Calculated properties

Crystal & Symmetry & Functional & Result & experiment \\
\hline
AgAlGeSe4 & I-4 & HSE06 hybrid DFT & calculated band gap 2.46 eV & AgAlGeSe4 (phase not stated): band gap = 2.02 eV \\
IrSr$_2$Ge$_2$ & C2/m, No. 12 & r2SCAN meta-GGA & mean Bader basin volume (Sr) 20.2 Å³; mean Bader basin volume (Ir) 28.3 Å³; mean Bader basin volume (Ge) 27.9 Å³ & - \\
TaY$_2$C$_2$ & C2/c, No. 15 & r2SCAN meta-GGA & interband ε2 (3 eV) 8.8; interband ε2 (5 eV) 7.9 & - \\
Bi$_2$AuY & P4/nmm, No. 129 & r2SCAN+rVV10 & field gradient Vzz (Y) -1.30 ×10²¹ V/m²; field gradient's asymmetry (Y) 0.00 & - \\
MoSnScO$_6$ & P4$_2$nm, No. 102 & r2SCAN+U & mean Bader charge (Sc) 2.15 e; mean Bader charge (Sn) 2.60 e; mean Bader charge (Mo) 2.72 e; mean Bader charge (O) -1.24 e & - \\
AuRuY$_2$C & P4/mmm, No. 123 & r2SCAN meta-GGA & reflectance (450 nm) 51 %; reflectance (550 nm) 44 %; reflectance (633 nm) 49 %; reflectance (650 nm) 50 % & - \\
ordered VGa$_{0.25}$Al$_{0.75}$ & C2/m, No. 12 & r2SCAN meta-GGA & plasma frequency 3.27 eV; rms Fermi velocity 4.06 ×10⁵ m/s; resistivity times mean free path 19.5 ×10⁻¹⁶ Ω m²; lowest plasma frequency 2.73 eV; highest plasma frequency 3.69 eV; resistivity times mean free path along best axis 15.4 ×10⁻¹⁶ Ω m² & - \\
Mn$_2$Tl$_3$GeCl$_9$ & P$\bar{3}$m1, No. 164 & r2SCAN+U+rVV10 & band centre from the valence band top (filled shells, Ge 4s) -5.76 eV; electrons per atom (filled shells, Ge 4p) 1.5; electrons per atom (filled shells, Cl 3p) 5.5; band centre from the valence band top (filled shells, Cl 3p) -2.89 eV & - \\
Ca2Al(SO4)2ClF2·4H2O & I4/m & r2SCAN meta-GGA & mean Bader charge (Ca) 1.68 e; mean Bader charge (Al) 2.63 e; mean Bader charge (H) 0.66 e; mean Bader charge (S) 4.09 e; mean Bader charge (Cl) -0.79 e; mean Bader charge (O) -1.41 e & - \\
W$_6$V$_5$Ta & Immm, No. 71 & r2SCAN meta-GGA & colour CIELAB (L*) 79; colour CIELAB (a*) 0.00; colour CIELAB (b*) 1; colour CIELAB (C*) 1 & - \\
GaPt$_3$Sr$_4$ & Pmm2, No. 25 & r2SCAN meta-GGA & interband ε2 (0.5 eV) 36; interband ε2 (0.75 eV) 28; interband ε2 (1 eV) 19; interband ε2 (1.25 eV) 13; interband ε2 (1.5 eV) 12; interband ε2 (2 eV) 13 & - \\
ZrBi$_3$Rb$_3$S$_8$ & R$\bar{3}$m, No. 166 & r2SCAN+rVV10 & mean Bader charge (Rb) 0.81 e; mean Bader charge (Bi) 1.40 e; mean Bader charge (Zr) 2.21 e; mean Bader charge (S) -1.11 e & - \\
Sn$_2$Ni$_2$TiSc & R3m, No. 160 & r2SCAN meta-GGA & bulk modulus 118 GPa & - \\
La2Pd5Ag & I4/mmm & r2SCAN meta-GGA & reflectance (450 nm) 48 %; reflectance (550 nm) 52 %; reflectance (633 nm) 50 %; reflectance (650 nm) 49 % & - \\
AuCd$_2$Na$_3$O$_6$ & C2/m, No. 12 & r2SCAN meta-GGA & distance to the next valence band 0.14 eV & - \\
Sn$_5$SbTe$_4$ & I4/m, No. 87 & r2SCAN+rVV10 & width of hyperbolic range 0.00 eV; mean interband ε2 from 800 to 2500 nm 38 & - \\
BaCu4Sb2 & R-3m & r2SCAN meta-GGA & states at Fermi level with spin-orbit coupling 0.34 per eV per atom & - \\
ordered Hf$_{0.5}$Zr$_{0.5}$Ni$_3$ & P6$_3$/mmc, No. 194 & r2SCAN meta-GGA & colour CIELAB (L*) 83; colour CIELAB (a*) -1; colour CIELAB (b*) -2; colour CIELAB (C*) 3 & - \\
IrCo$_2$Sb$_6$ & P$\bar{3}$1m, No. 162 & r2SCAN meta-GGA & interband ε2 (0.5 eV) 53; interband ε2 (0.75 eV) 38; interband ε2 (1 eV) 18; interband ε2 (1.25 eV) 13; interband ε2 (1.5 eV) 17; interband ε2 (2 eV) 22 & - \\
Mg$_3$P$_2$ & Ia$\bar{3}$, No. 206 & r2SCAN meta-GGA & mean Bader charge (Mg) 1.63 e; mean Bader charge (P) -2.44 e & - \\
GaNa$_2$BSe$_4$ & I$\bar{4}$, No. 82 & r2SCAN meta-GGA & nearest neighbours (B–Se) 2.08 Å; nearest neighbours (Ga–Se) 2.42 Å; nearest neighbours (Na–Se) 2.81 Å & - \\
InY$_2$Se & R$\bar{3}$m, No. 166 & r2SCAN+rVV10 & width of hyperbolic range 0.00 eV; mean interband ε2 from 800 to 2500 nm 19 & - \\
MnSc2CrO6 & P21/c & r2SCAN+U & mean Bader charge (Mn) 1.81 e; mean Bader charge (Sc) 2.10 e; mean Bader charge (Cr) 1.87 e; mean Bader charge (O) -1.31 e & - \\
Ti$_5$YSr$_4$O$_{15}$ & C2/m, No. 12 & r2SCAN+U & field gradient Vzz (Y) -2.23 ×10²¹ V/m²; field gradient's asymmetry (Y) 0.33 & - \\
CuIr$_3$Sr$_2$Sb$_4$ & P$\bar{4}$m2, No. 115 & r2SCAN meta-GGA & mean Bader basin volume (Sr) 18.6 Å³; mean Bader basin volume (Ir) 25.6 Å³; mean Bader basin volume (Cu) 16.2 Å³; mean Bader basin volume (Sb) 23.2 Å³ & - \\
BiPtBa & P$\bar{6}$m2, No. 187 & r2SCAN+rVV10 & wavelength (dip in reflectance) 430 nm; reflectance (dip in reflectance) 24 % & - \\
Ce$_3$Cs$_2$Br$_8$ & P$\bar{1}$, No. 2 & r2SCAN+U & band centre from the valence band top (filled shells, Br 4p) -4.81 eV & - \\
RbAsBrF$_3$ & P$\bar{1}$, No. 2 & r2SCAN shifted to the HSE06 gap & refractive index at 589 nm (at 50° from a) 1.61; refractive index at 589 nm (at 33° from c) 1.78; refractive index at 589 nm (at 6° from b) 1.80 & - \\
Sn$_2$SrTe$_3$ & P$\bar{3}$m1, No. 164 & r2SCAN+rVV10 & hole mass (in the ab plane) 0.16 m_e; hole mass (along c) 0.55 m_e & - \\
Zn$_3$Pt$_4$Ta & P4/mmm, No. 123 & r2SCAN meta-GGA & width of hyperbolic range 0.00 eV; mean interband ε2 from 800 to 2500 nm 37 & - \\
LiMgPdSn-type CoFeMnGe & - & r2SCAN meta-GGA & interband ε2 (3 eV) 15; interband ε2 (5 eV) 9.1 & - \\
HgFrPo & Immm, No. 71 & r2SCAN+rVV10 & nearest neighbours (Hg–Hg) 2.75 Å; nearest neighbours (Hg–Po) 2.94 Å; nearest neighbours (Fr–Hg) 3.94 Å & - \\